DFT results

| compound | space group | case | functional | result |
|---|---|---|---|---|
| BHf2Pb | P63/mmc | spin-orbit: if heavy | the bands' velocities (r2SCAN, with PBEsol's spin-orbit correction) | unscreened plasma frequency ωp from the r²SCAN functional 4.03 eV |
| B4C3Ti5 | R-3m | - | r2SCAN | unscreened plasma frequency ωp from the r²SCAN functional 3.29 eV; r2SCAN resistivity of a square wire of width 8 nm at 300 K 32.9 μΩ cm; r2SCAN electron-phonon resistivity at 77 K in the Ziman approximation 0.32 μΩ cm; Drude relaxation time at 300 K (r2SCAN) 40.3 fs; r2SCAN phonon-limited TCR at 300 K 0.550 % per K; resistivity anisotropy ρ_max/ρ_min (r2SCAN) 1.18 |
| TaNb2Ga2 | P4/mbm | spin-orbit: if heavy | the bands' velocities (r2SCAN, with PBEsol's spin-orbit correction) | unscreened plasma frequency ωp from the r²SCAN functional 3.63 eV |
| ErS2Sr | R-3m | - | r2SCAN | unscreened plasma frequency ωp from the r²SCAN functional 4.69 eV; r2SCAN resistivity of a square wire of width 8 nm at 300 K 39.7 μΩ cm; r2SCAN electron-phonon resistivity at 77 K in the Ziman approximation 3.32 μΩ cm; Drude relaxation time at 300 K (r2SCAN) 10.9 fs; r2SCAN phonon-limited TCR at 300 K 0.364 % per K; resistivity anisotropy ρ_max/ρ_min (r2SCAN) 1.24 |
| Be2CoNi | P4/mmm | - | r2SCAN | unscreened plasma frequency ωp from the r²SCAN functional 5.62 eV; r2SCAN resistivity of a square wire of width 8 nm at 300 K 15.1 μΩ cm; r2SCAN electron-phonon resistivity at 77 K in the Ziman approximation 0.40 μΩ cm; Drude relaxation time at 300 K (r2SCAN) 31.3 fs; r2SCAN phonon-limited TCR at 300 K 0.435 % per K; resistivity anisotropy ρ_max/ρ_min (r2SCAN) 1.36 |
| Rh5Ga5Sb | P3m1 | spin-orbit: if heavy | the bands' velocities (r2SCAN, with PBEsol's spin-orbit correction) | unscreened plasma frequency ωp from the r²SCAN functional 3.09 eV |
| Ga2InNi3 | P6/mmm | - | r2SCAN | unscreened plasma frequency ωp from the r²SCAN functional 4.67 eV; r2SCAN resistivity of a square wire of width 8 nm at 300 K 9.7 μΩ cm; r2SCAN electron-phonon resistivity at 77 K in the Ziman approximation 1.39 μΩ cm; Drude relaxation time at 300 K (r2SCAN) 23.9 fs; r2SCAN phonon-limited TCR at 300 K 0.365 % per K; resistivity anisotropy ρ_max/ρ_min 6.76 |
| B16Os6TiV | R3m | - | r2SCAN | unscreened plasma frequency ωp from the r²SCAN functional 2.91 eV; r2SCAN resistivity of a square wire of width 8 nm at 300 K 52.8 μΩ cm; r2SCAN electron-phonon resistivity at 77 K in the Ziman approximation 4.89 μΩ cm; Drude relaxation time at 300 K (r2SCAN) 12.4 fs; phonon-limited (1/ρ)(dρ/dT) at T = 300 K 0.446 % per K; resistivity anisotropy ρ_max/ρ_min (r2SCAN) 2.10 |
| Ag2Mg4PdPt | P4/mmm | spin-orbit: if heavy | the bands' velocities (r2SCAN, with PBEsol's spin-orbit correction) | unscreened plasma frequency ωp from the r²SCAN functional 7.21 eV |
| Co2CuTe4 | Fd-3m | spin-orbit: if heavy | the bands' velocities (r2SCAN, with PBEsol's spin-orbit correction) | unscreened plasma frequency ωp from the r²SCAN functional 2.69 eV |
| HoSn6V6 | P6/mmm | - | r2SCAN | unscreened plasma frequency ωp from the r²SCAN functional 1.90 eV; r2SCAN resistivity of a square wire of width 8 nm at 300 K 123.3 μΩ cm; ρph(77 K) from Ziman's resistivity formula 19.57 μΩ cm; Drude relaxation time at 300 K (r2SCAN) 15.6 fs; r2SCAN phonon-limited TCR at 300 K 0.343 % per K; resistivity anisotropy ρ_max/ρ_min (r2SCAN) 2.30 |
| Ga8Mg2Ni9 | I4/m | - | r2SCAN | unscreened plasma frequency ωp from the r²SCAN functional 4.82 eV; r2SCAN resistivity of a square wire of width 8 nm at 300 K 24.5 μΩ cm; r2SCAN electron-phonon resistivity at 77 K in the Ziman approximation 3.25 μΩ cm; Drude relaxation time at 300 K (r2SCAN) 11.4 fs; r2SCAN phonon-limited TCR at 300 K 0.356 % per K; resistivity anisotropy ρ_max/ρ_min 1.31 |
| OsRe3Tm2 | P63/mmc | - | r2SCAN | unscreened plasma frequency ωp from the r²SCAN functional 4.34 eV; r2SCAN resistivity of a square wire of width 8 nm at 300 K 58.8 μΩ cm; ρph(77 K) from Ziman's resistivity formula 11.15 μΩ cm; Drude relaxation time at 300 K (r2SCAN) 4.4 fs; r2SCAN phonon-limited TCR at 300 K 0.350 % per K; resistivity anisotropy ρ_max/ρ_min (r2SCAN) 1.23 |
| TiNbB4 | Cmcm | - | r2SCAN | unscreened plasma frequency ωp from the r²SCAN functional 6.61 eV; r2SCAN resistivity of a square wire of width 8 nm at 300 K 16.5 μΩ cm; r2SCAN electron-phonon resistivity at 77 K in the Ziman approximation 0.26 μΩ cm; Drude relaxation time at 300 K (r2SCAN) 18.7 fs; r2SCAN phonon-limited TCR at 300 K 0.507 % per K; resistivity anisotropy ρ_max/ρ_min (r2SCAN) 1.13 |
| mitrofanovite Pt3Te4 | - | - | the bands' velocities (r2SCAN, with PBEsol's spin-orbit correction) | unscreened plasma frequency ωp from the r²SCAN functional 3.77 eV |
| D023 HfAl3 | I4/mmm | spin-orbit: if heavy | the bands' velocities (r2SCAN, with PBEsol's spin-orbit correction) | unscreened plasma frequency ωp from the r²SCAN functional 4.59 eV |
| Cu4SeTe5 | Pmmn | - | r2SCAN | unscreened plasma frequency ωp from the r²SCAN functional 3.16 eV; r2SCAN resistivity of a square wire of width 8 nm at 300 K 66.7 μΩ cm; r2SCAN electron-phonon resistivity at 77 K in the Ziman approximation 17.50 μΩ cm; Drude relaxation time at 300 K (r2SCAN) 6.2 fs; r2SCAN phonon-limited TCR at 300 K 0.342 % per K; resistivity anisotropy ρ_max/ρ_min (r2SCAN) 2.30 |
| CuDyIn | P-62m | - | r2SCAN | unscreened plasma frequency ωp from the r²SCAN functional 3.72 eV; r2SCAN resistivity of a square wire of width 8 nm at 300 K 18.9 μΩ cm; r2SCAN electron-phonon resistivity at 77 K in the Ziman approximation 5.56 μΩ cm; Drude relaxation time at 300 K (r2SCAN) 12.9 fs; r2SCAN phonon-limited TCR at 300 K 0.345 % per K; resistivity anisotropy ρ_max/ρ_min 3.21 |
| ErNiSi2Zn | P4/nmm | - | r2SCAN | unscreened plasma frequency ωp from the r²SCAN functional 4.77 eV; r2SCAN resistivity of a square wire of width 8 nm at 300 K 27.2 μΩ cm; r2SCAN electron-phonon resistivity at 77 K in the Ziman approximation 2.00 μΩ cm; Drude relaxation time at 300 K (r2SCAN) 14.8 fs; r2SCAN phonon-limited TCR at 300 K 0.381 % per K; resistivity anisotropy ρ_max/ρ_min (r2SCAN) 3.76 |
| MgZn2-type Os2Tm | - | - | r2SCAN | unscreened plasma frequency ωp from the r²SCAN functional 4.07 eV; r2SCAN resistivity of a square wire of width 8 nm at 300 K 58.4 μΩ cm; r2SCAN electron-phonon resistivity at 77 K in the Ziman approximation 15.74 μΩ cm; Drude relaxation time at 300 K (r2SCAN) 3.7 fs; r2SCAN phonon-limited TCR at 300 K 0.348 % per K; resistivity anisotropy ρ_max/ρ_min 2.01 |
| Ti4RuOs3 | R-3m | - | the bands' velocities (r2SCAN, with PBEsol's spin-orbit correction) | unscreened plasma frequency ωp from the r²SCAN functional 3.53 eV |
| C2NTa3 | R-3m | spin-orbit: if heavy | the bands' velocities (r2SCAN, with PBEsol's spin-orbit correction) | unscreened plasma frequency ωp from the r²SCAN functional 3.11 eV |
| CTi2Tl | P63/mmc | spin-orbit: if heavy | the bands' velocities (r2SCAN, with PBEsol's spin-orbit correction) | unscreened plasma frequency ωp from the r²SCAN functional 3.46 eV |
| Ag3Au2Rb | Cmcm | - | r2SCAN | unscreened plasma frequency ωp from the r²SCAN functional 3.82 eV; r2SCAN electron-phonon resistivity at 77 K in the Ziman approximation 3.22 μΩ cm; Drude relaxation time at 300 K (r2SCAN) 23.3 fs; r2SCAN phonon-limited TCR at 300 K 0.341 % per K; resistivity anisotropy ρ_max/ρ_min 7.96; phonon contribution to the resistivity at T = 300 K along the best-conducting axis 7.23 μΩ cm |